Task: estimate the r2SCAN result for GeInSc (Cmcm, #63).
Answer: atomic volume 20.8 Å³/atom

Task: estimate the PBEsol+D3 result for Ag₄CaMg₂ (I4/mmm, #139).
Answer: atomic volume 19.4 Å³/atom